DFT results

[r2SCAN+rVV10] alpha-KrF2 [I4/mmm]: atomic volume = 17.3 Å³/atom
[DFT (LDA)] ordered Ba0.2Ca0.8O [C2/m]: atomic volume = 14.4 Å³/atom
[PET-OMat-S (machine-learned potential)] La2Au [R-3m]: formation energy per atom = -0.42 eV atom⁻¹
[AK13] Mg2GeSiP4 [I-4]: electron band mass = 0.78 m_e
[DFT (LDA)] Nb4B2SnSe [P-6m2]: electronic density of states near the Fermi level (within about 0.2 eV) = 0.390 states/eV per atom
[mBEEF] HgZnSn2As4 [I-4] (remark: doubtful: it includes the strain energy of another functional's geometry): formation energy per atom = -0.14 eV atom⁻¹
[rVV10] Ag2InAlTe4 [I-4] (remark: doubtful: it includes the strain energy of another functional's geometry): formation energy per atom = -0.26 eV atom⁻¹
[DFT (PBEsol)] ZrTi2Ru [P4mm]: formation energy per atom = -0.30 eV atom⁻¹
[HSE06+BSE] scheelite-type BaMoO4 [I4_1/a], +0.75% biaxial strain in the (001) plane: binding energy Eb of the lowest-energy direct exciton = 2.033 eV, optical gap (lowest bright exciton) = 3.849 eV, n(589 nm) with excitonic effects = 1.947
[DFT (r2SCAN)] Ru2Ni3Ag [P4/mmm]: K0 = 215 GPa
[MEAM (force field)] Ti3Pt4 [I4/mmm], +1.6% uniaxial strain along [100], other dimensions held: strain energy per atom = 2.720 meV per atom, uniaxial stress (+ tensile, − compressive) = 3.407 GPa
[hybrid DFT (HSE06)] RuRhPtAl3 [Amm2], +1.5% biaxial strain in the (001) plane: atomic volume = 13.6 Å³/atom
[SOGGA] MoNiSi [Imma], on the lattice of MoNiGa: calculated E_gap = 0.00 eV
[DFT (r2SCAN)] AlB2 [P6/mmm]: lattice parameter along the a axis = 2.993 Å, cell parameter along the c axis = 3.262 Å, D_calc = 3.190 g/cm³, mean nearest-neighbor separation = 1.944 Å, average bond length from Al to its 12 closest atoms = 2.376 Å; vs measured: a = 3.006 Å (hexagonal), density 3.19 g/cm³ (hexagonal, X-ray)
[r2SCAN+D3(BJ)] TaNbSe [P4/nmm]: lattice parameter along the a axis = 3.371 Å, cell parameter along the c axis = 9.840 Å, D_calc = 10.48 g/cm³, mean nearest-neighbor separation = 2.707 Å, average bond length from Ta to its 13 closest atoms = 3.007 Å, average bond length from Nb to its 13 closest atoms = 2.993 Å
[DFT (PBEsol)] ordered Mg0.125Zn0.875O [P3m1], -1.5% biaxial strain in the (0001) plane: lowest Γ-point phonon frequency excluding acoustic modes (imaginary reported as negative) = 85.22 cm-1
[DFT (PBEsol)] RuPdP [P4/nmm], on the lattice of CoPdP: out-of-plane (c-axis) ρλ product = 14.70 10⁻¹⁶ Ω m²
[DFT (r2SCAN)] WRuNi2 [I4/mmm] (remark: doubtful): average vF = 2.501 10⁵ m/s
[hybrid DFT (HSE06)] TiAgAu [I4mm]: calculated E_gap = 0.00 eV
[TASK] ordered AlTe0.25S0.75 [Cm]: electron band mass = 0.63 m_e
[rVV10] SbSeBr [P2_1/m]: atomic volume = 31.0 Å³/atom
[HSE12s] Na2TlPSe4 [I-42m]: calculated smallest direct gap = 2.827 eV
[DFT (LDA)] ordered MgSe0.4Te0.6 [I-4m2] (remark: doubtful): hole effective mass mh* harmonically averaged over directions = 0.475 m_e
[DFT (PBEsol)] Ti6Ga2C [Fm-3m]: calculated E_gap = 0.00 eV